Calculated properties

thermal ALD of RhAl on Al/Rh-terminated RhAl(110) using RhF₆ and then Al(CH₃)₃, doses: 10 Pa for 2 s then 100 Pa for 10 s, with 5 s purges by a mean-field microkinetic model on rev-vdW-DF2 (worse than guessing on published processes) (remark: this model missed its lab check; saturation is unsure, as dense layers rebuild the surface; no growth of RhAl, with solid C favoured; that may be false, as this functional puts deposition too far uphill) => net Al growth per cycle at 100 °C 0.00 atoms/nm², net Rh growth per cycle at 100 °C 0.00 atoms/nm²
thermal ALD of CuAl2 on Al-terminated θ-CuAl2(001) from Cu(acac)2, then Al(CH3CH(CH2)CH3)3, doses: 10 Pa for 2 s then 100 Pa for 10 s, with 5 s purges, acac: acetylacetonate by a mean-field microkinetic model on r2SCAN+rVV10//rev-vdW-DF2 (worse than guessing on published processes) (remark: this model missed its lab check; the precursor already loosens a ligand as it lands; the model has no sink for the precursor's carbon, so any that stays limits growth; saturation is unsure, as dense layers rebuild the surface; no growth of CuAl2, with solid C favoured; that may be false, as this functional puts deposition too far uphill; the co-reactant alone keeps depositing its own metal) => net Al growth per cycle at 400 °C 0.00 atoms/nm², net Cu growth per cycle at 400 °C 0.00 atoms/nm²
thermal ALD recipe for NiAl with Ni(CH₂CHCH₂)₂ dosed before Al(CH₃CH(CH₂)CH₃)3 on (110)-oriented, Al/Ni-terminated NiAl, doses: 10 Pa for 2 s then 100 Pa for 10 s, with 5 s purges by a mean-field microkinetic model on rev-vdW-DF2 (worse than guessing on published processes) (remark: this model missed its lab check; growth from the precursor alone may be false; the model has no sink for the precursor's carbon, so any that stays limits growth; no growth of NiAl, with solid C favoured; that may be false, as this functional puts deposition too far uphill; not yet steady) => net Al growth per cycle at 100 °C 0.00 atoms/nm², net Ni growth per cycle at 100 °C 0.0075 atoms/nm², net Al growth per cycle at 200 °C 0.12 atoms/nm², net Ni growth per cycle at 200 °C 0.086 atoms/nm²
thermal ALD of RuAl on Al-terminated RuAl(100) from RuF5, then AlH(CH3)2, doses: 10 Pa for 2 s then 100 Pa for 10 s, with 5 s purges by a mean-field microkinetic model on RPBE//rev-vdW-DF2 (worse than guessing on published processes) (remark: this model missed its lab check; saturation is unsure, as dense layers rebuild the surface; the cycles deposit an excess of the co-reactant's metal, off the film's composition; the amount may depend on the film's assumed reach; the co-reactant alone keeps depositing its own metal) => net Al growth per cycle at 400 °C 430 atoms/nm², net Ru growth per cycle at 400 °C 7.8 atoms/nm²
thermal ALD of Al3Ti on Al-terminated Al3Ti(110) from Ti(CH3)2Cp2, then Al(CH3CH(CH2)CH3)3, doses: 10 Pa for 2 s then 100 Pa for 10 s, with 5 s purges by a mean-field microkinetic model on r2SCAN+rVV10//rev-vdW-DF2 (worse than guessing on published processes) (remark: this model missed its lab check; the model has no sink for the precursor's carbon, so any that stays limits growth; the cycles deposit an excess of the co-reactant's metal, with solid C favoured; the co-reactant alone keeps depositing its own metal) => net Al growth per cycle at 300 °C 23 atoms/nm², net Ti growth per cycle at 300 °C 0.00 atoms/nm², net Al growth per cycle at 400 °C 340 atoms/nm², net Ti growth per cycle at 400 °C 0.027 atoms/nm²
thermal ALD of TiAl on Al-terminated γ-TiAl(110) using sequential pulses of TiI₄, Al(CH₃)₂Cl and H₂, doses: 10 Pa for 2 s then 100 Pa for 10 s then 100 Pa for 10 s, with 5 s purges by a mean-field microkinetic model on RPBE//rev-vdW-DF2 (worse than guessing on published processes) (remark: this model missed its lab check; saturation is unsure, as dense layers rebuild the surface; no growth of TiAl, with solid TiC favoured; that may be false, as this functional puts deposition too far uphill) => net Al growth per cycle at 100 °C 0.00 atoms/nm², net Ti growth per cycle at 100 °C 0.00 atoms/nm²
thermal ALD of CoAl on Al/Co-terminated CoAl(110) from Co(acac)3, then AlH3(N(CH3)3), doses: 10 Pa for 2 s then 100 Pa for 10 s, with 5 s purges, acac: acetylacetonate by a mean-field microkinetic model on r2SCAN+rVV10//rev-vdW-DF2 (worse than guessing on published processes) (remark: this model missed its lab check; the model has no sink for the precursor's carbon, so any that stays limits growth; the slab's lower magnetic state isn't used; the cycles deposit an excess of the co-reactant's metal, with solid C favoured; the co-reactant alone keeps depositing its own metal) => net Al growth per cycle at 400 °C 410000 atoms/nm², net Co growth per cycle at 400 °C 0.021 atoms/nm²
thermal ALD of Al3Sc on Al/Sc-terminated Al3Sc(111) from ScCp3, then AlH(CH3)2, doses: 10 Pa for 2 s then 100 Pa for 10 s, with 5 s purges by a mean-field microkinetic model on optB88-vdW//rev-vdW-DF2 (worse than guessing on published processes) (remark: this model missed its lab check; the precursor already loosens a ligand as it lands; the model has no sink for the precursor's carbon, so any that stays limits growth; no growth of Al3Sc, with solid Al4C3 favoured; that may be false, as this functional puts deposition too far uphill; the co-reactant alone keeps depositing its own metal; not yet steady) => net Al growth per cycle at 100 °C 0.64 atoms/nm², net Sc growth per cycle at 100 °C 0.00 atoms/nm²
thermal ALD of IrAl on Al/Ir-terminated IrAl(110) from IrCp(CO)2, then Al(CH3)3, then H2, doses: 10 Pa for 2 s then 100 Pa for 10 s then 100 Pa for 10 s, with 5 s purges by a mean-field microkinetic model on RPBE//rev-vdW-DF2 (worse than guessing on published processes) (remark: this model missed its lab check; the model has no sink for the precursor's carbon, so any that stays limits growth; self-limited growth, off the film's composition, with solid C favoured; not yet steady) => net Al growth per cycle at 300 °C 0.0087 atoms/nm², net Ir growth per cycle at 300 °C 0.34 atoms/nm²